formula; space group; case; method; calculated VBM–CBM gap [eV]
Si₅C₃; P-43m, no. 215; -; PBEsol0; 0.0
SnSSe; -; sheet; HSE06; 1.7
ordered AlTe₀.₅Se₀.₅; R3m, no. 160; -; PBEsol; 0.9
InGaAlP3; Imm2; +3% biaxial strain in the (001) plane; GW (G₀W₀@PBE); 1.9